| crystal | space group | system | functional | remark | result |
|---|---|---|---|---|---|
| monoclinic HfO<sub>2</sub> | - | Te<sub>O</sub>, on the O site with 4 Hf neighbours at a mean 2.20 Å, net spin 1 μB at charge +5 and 0 μB at charge +4, in a metastable form at charge +5 | HSE06 + one-dimensional multiphonon theory | it has rearranged away from the named sites; one charge is never the lowest (negative U); an unsure charge correction; the host also self-traps holes; the repulsion is overstated; such values missed their lab check badly, and real capture can be far faster | direct multiphonon hole capture cross-section at 300 K, charge state +4 1.8e-24 cm²; direct multiphonon hole capture cross-section at 450 K, charge state +4 3.2e-23 cm²; C<sub>p</sub> (300 K, direct multiphonon capture, defect charge q = +4 before capture) 1.2e-17 cm³/s |
| 4H-SiC | #186 | N<sub>i</sub>, net spin 0 μB at charge +1 and 1 μB at charge 0 | r²SCAN + one-dimensional multiphonon theory with HSE06 coupling | depends on where the coupling is taken; such values missed their lab check badly, and real capture can be far faster | direct multiphonon hole capture cross-section at 300 K, charge state 0 1.1e-15 cm² |
| wurtzite GaN | - | V<sub>N</sub>, net spin 0 μB at charge +3 and 1 μB at charge +2 | HSE06 + one-dimensional multiphonon theory | one charge is never the lowest (negative U); other routes probably dominate; the repulsion is overstated; depends on where the coupling is taken; such values missed their lab check badly, and real capture can be far faster | direct multiphonon hole capture cross-section at 300 K, charge state +2 5.3e-22 cm²; direct multiphonon hole capture cross-section at 150 K, charge state +2 1.7e-23 cm²; direct multiphonon hole capture cross-section at 450 K, charge state +2 2.5e-21 cm²; C<sub>p</sub> (300 K, direct multiphonon capture, defect charge q = +2 before capture) 5.3e-15 cm³/s; E<sub>a</sub> of the hole-capture cross-section σ<sub>p</sub>(T) around 300 K (initial charge state q = +2) 0.11 eV |
| indium gallium zinc oxide InGaZnO<sub>4</sub> | #10 | W<sub>In</sub>, with its cations ordered, on the In site with 6 O neighbours at a mean 2.19 Å, net spin 0 μB at charge +3 and 1 μB at charge +2 | HSE06 + one-dimensional multiphonon theory | near or past the s-wave limit, so it only shows fast capture; such values missed their lab check badly, and real capture can be far faster | direct nonradiative multiphonon electron capture cross section at T = 300 K, initial charge state +3 4.5e-13 cm²; direct nonradiative multiphonon electron capture cross section at T = 150 K, initial charge state +3 9.2e-13 cm²; direct nonradiative multiphonon electron capture cross section at T = 450 K, initial charge state +3 2.9e-13 cm²; nonradiative electron capture coefficient at 300 K, direct multiphonon emission, for a center initially in charge state +3 1.1e-05 cm³/s; activation energy of the electron capture cross-section near 300 K, charge state +3 -0.03 eV |
| beta-Si<sub>3</sub>N<sub>4</sub> | - | Y<sub>Si</sub>, net spin 2 μB at charge +1 and 1 μB at charge 0 | DD-r²SCAN + one-dimensional multiphonon theory with HSE06 coupling | it has rearranged away from the named sites; from an extrapolated curve; such values missed their lab check badly, and real capture can be far faster | direct multiphonon hole capture cross-section at 300 K, charge state 0 1.5e-15 cm² |
| diamond cubic Si | - | Au<sub>Si</sub>–In<sub>Si</sub>, net spin 2 μB at charge 0 and 1 μB at charge -1 | DD-r²SCAN + one-dimensional multiphonon theory with HSE06 coupling | the spin is unsure; from an extrapolated curve; other routes probably dominate; such values missed their lab check badly, and real capture can be far faster | direct nonradiative multiphonon electron capture cross section at T = 300 K, initial charge state 0 3.5e-20 cm² |